Calculated properties

[r2SCAN with HSE06 band edges] Y3LuO6 [C2], Mg atom occupying an Y lattice site (Mg(Y)), 4c site (0.0, 0.28, 0.25): transition level above valence band (0/-1) = 1.06 eV, transition level below conduction band (0/-1) = 4.54 eV
[HSE06 hybrid DFT] beta-gallia [C2/m], Ca atom occupying a Ga lattice site next to a C atom occupying an O lattice site (Ca(Ga)–C(O)): binding energy (positive if they attract) (Fermi level at the conduction band's bottom) = -1.23 eV, binding energy (positive if they attract) (between neutral defects) = 1.90 eV
[r2SCAN meta-GGA] titanite-type CaGe2O5 (10-1) [C2/c], top layer a half-occupied layer of GeO2, then O: tensile surface stress averaged over directions = 0.0 N/m
[r2SCAN meta-GGA] ZnRu3Mn3P4 (0001) [P-6m2], top layer Mn3P (out of Mn3ZnP), then Ru3P3: work function = 3.8 eV
[r2SCAN+U] Ni0.5Fe0.5CO3 [R-3c], statistically disordered mixed crystal: mean sizes of spin moments in atomic spheres (Fe) = 3.49 μB, mean sizes of spin moments in atomic spheres (Ni) = 1.72 μB
[r2SCAN with HSE06 band edges] B2CS [I-42d], P atom occupying a C lattice site (P(C)), optimal growth conditions for forming the defect: formation energy with Fermi level in mid gap = 1.63 eV
[r2SCAN with HSE06 band edges] SrAgSF [P4/nmm], La on Sr's site, in the growth that favours it most (remark: further charges may be stable; The perfect crystal gains by a distortion that a defect or a carrier set off in another calculation, so it is probably unstable at 0 K, and these numbers are for the undistorted form): formation energy with Fermi level at valence band top (charge +1) = -0.98 eV, formation energy with Fermi level at valence band top (charge 0) = 1.32 eV
[r2SCAN with HSE06 band edges] Al4SiO8 [C2/m], H interstitial (H(i)), optimal growth conditions for forming the defect: formation energy with Fermi level in mid gap = 1.60 eV
[r2SCAN meta-GGA] Sn4RuMg (101) [I4/mcm], top layer a half-occupied layer of Mg, then Sn: tensile surface stress averaged over directions = 1.1 N/m
[r2SCAN+rVV10] Sr2SiTe2S2 (001) [P21/m], top layer Sr, then Te and 2 S: outer atoms move out from slab middle (Sr) = -0.39 Å
[r2SCAN with HSE06 band edges] AlZnAsS [R3m], N atom occupying a S lattice site (N(S)), optimal growth conditions for forming the defect: formation energy with Fermi level in mid gap = 2.09 eV
[r2SCAN meta-GGA] Li2TiF6 [P42/mnm], (101) surface, ending in LiF over F, from the bulk band edges: ionization potential = 9.3 eV
[r2SCAN meta-GGA] Ni1.5Fe1.5P [I-4], statistically disordered mixed crystal: mean sizes of spin moments in atomic spheres (Ni) = 0.19 μB, mean sizes of spin moments in atomic spheres (Fe) = 2.46 μB
[r2SCAN meta-GGA] Zn3Ca5 (101) [I4/mcm], top layer Ca, then Ca and Zn: work function = 2.7 eV
[r2SCAN with HSE06 band edges] Cu2InAlSe4 [I-4], F on Se's site: unpaired electrons (charge +1) = 0.00, unpaired electrons (charge 0) = 1, unpaired electrons (charge -1) = 0.00
[r2SCAN+U] ZrVF6 [Fm-3m]: formation energy = -3.7 eV per atom